Computed values

With r2SCAN+rVV10 + spin-orbit coupling, we obtain for C_Se in free-standing monolayer penta-PdSe2 (remark: such values missed their lab check) a transition level above valence band (0/-1) of 1.73 eV, a transition level below conduction band (0/-1) of -0.12 eV and a transition level relative to the vacuum level (0/-1) of -3.88 eV.

With RPBE, we obtain for epsilon-Cu3Sn (space group Pmmn) (with the a axis shorter than b) (remark: not checked against measurements) a ballistic conductance per area (across the (001) plane) of 0.685 ×10¹⁵ S/m², a ballistic conductance per area (across the (100) plane) of 0.710 ×10¹⁵ S/m², a ballistic conductance per area (across the (010) plane) of 0.741 ×10¹⁵ S/m², a ballistic conductance per area (across the (110) plane) of 0.739 ×10¹⁵ S/m², a ballistic conductance per area (across the (101) plane) of 0.735 ×10¹⁵ S/m² and a ballistic conductance per area (across the (011) plane) of 0.705 ×10¹⁵ S/m².

With r2SCAN+rVV10, we obtain for initially clean rutile TiO2(110) with 5.2 adsorbed HCl molecules per nm² (cell area 1.15 nm²) (remark: a rebuilt layer, which a real surface needn't reach; sensitive to the slab's thickness) a mean Bader charge before the modification (surface O bonded to 1 H of the added atoms) of -1.04 e, a mean Bader charge after the modification (surface O bonded to 1 H of the added atoms) of -1.22 e, a mean length of the intact back bonds to Ti before the modification (surface O bonded to 1 H of the added atoms) of 1.818 Å and a mean length of the intact back bonds to Ti after the modification (surface O bonded to 1 H of the added atoms) of 1.977 Å.

With r2SCAN+rVV10, we obtain for the reaction aniline → C6H6N* + H* (by C-H scission, with the H going to the surface's N) on bare TiN(100) (1.16 nm² cell) a H-N distance at the transition state (a bond that the reaction forms) of 1.22 Å, a C-H distance at the transition state (a bond that the reaction breaks) of 1.53 Å and a lower bound on the transition state's imaginary frequency of 1024 cm-1.